1. ZrHf2O6 in Cm: DFT (PBEsol) lowest zone-centre optic mode frequency (negative when imaginary) -103.0 1/cm, average high-frequency dielectric constant 4.753, directionally averaged long-wavelength refractive index 2.180
2. cubic ordered Sc3Sn0.5Si0.5O in No. 225: rMS-RPBEl volume 17.2 Å³/atom
3. Sr4NiPtCu2P4 in Imm2, +2% biaxial strain in the (001) plane, other dimensions held: DFT (PBEsol) (remark: doubtful) electronic DOS in a window of about ±0.4 eV centered on the Fermi energy 0.334 states/eV per atom
4. Ti2CoAl3 in R-3m: MS-PBEl volume 14.8 Å³/atom
5. hexagonal LuSc3N4 in No. 187: hybrid DFT (HSE06) theoretical E_g (direct) 2.138 eV, directionally averaged hole effective mass (harmonic mean) 0.340 mₑ
6. orthorhombic Nb4TiN5 in No. 38: DFT (PBEsol) bulk modulus B_0 322 GPa
7. rhombohedral Al5N2As3 in No. 160, constrained to the Al5N2P3 lattice: DFT (PBEsol) (remark: without LO-TO splitting) maximum zone-center phonon frequency (no LO-TO splitting) 716 1/cm
8. trigonal YScAlN3 in No. 156: LC-ωPBE theoretical band-gap energy 6.16 eV
9. rhombohedral CsErS2 in No. 166: SevenNet-0+D3(BJ) (machine-learned potential) (remark: without LO-TO splitting) maximum zone-center phonon frequency (no LO-TO splitting) 267 1/cm
10. monoclinic Fe2Sb2O7 in No. 12, constrained to the Fe2As2O7 lattice: HSE12s (remark: doubtful: it relaxed to a cell whose proportions differ from the given one's by over 8%) theoretical band-gap energy 1.38 eV
11. trigonal MgGeTeO6 in No. 149: AK13 average high-frequency dielectric constant 3.224, directionally averaged long-wavelength refractive index 1.796, n_e − n_o -0.205
12. rhombohedral RbYIn2I6 in No. 146: SevenNet-0 (machine-learned potential) single-crystal elastic constant C44 2.72 GPa, Poisson's ratio (Hill) 0.414, longitudinal wave speed c_L in a polycrystal 1.803 km/s, v_t (polycrystal) 0.689 km/s, θ_D from elastic constants 62.74 K
13. orthorhombic Nb2Ni in No. 69: DFT (PBEsol) lowest zone-centre optic mode frequency (negative when imaginary) 128.0 1/cm
14. tetragonal NbIr4 in No. 87: hybrid DFT (HSE06) theoretical band-gap energy 0.00 eV
15. Eu10MgCd in I4/mmm: DFT (r2SCAN) v_t (polycrystal) 1.369 km/s, θ_D from elastic constants 133.3 K
16. hexagonal NaNbTe2 in No. 187: SCAN volume 25.4 Å³/atom